Formula, Symmetry, Theory, Remark, Static dielectric constant ε_0 (at 0 K)
Ruddlesden–Popper O₇Sr₃Zr₂, #36, DFT-LDA, not checked against measurements, 25.6
bismuth scandate, #161, DFT-LDA, "not checked against measurements; the cell is polar, so this may be a frozen ferroelectric's response", 40.1